First-principles data

- CsNC (space group Amm2), (010) surface, 14.4 Å film: DFT (PBEsol) valence band maximum below the vacuum level 5.70 eV
- Pb2SSe (space group Pmn21), (100) surface, 6.4 Å film: HSEsol valence band maximum below the vacuum level 4.81 eV
- ScCu3In2O6(0 1 0) surface (space group C2/m, #12), 9.8 Å film: r2SCAN+D3(BJ)-ATM valence band maximum below the vacuum level 4.34 eV
- HfZrO4 (hafnium zirconate), (010)-oriented film, about 10 Å thick (on the ordered crystal's own axes): rev-vdW-DF2 valence band maximum below the vacuum level 7.31 eV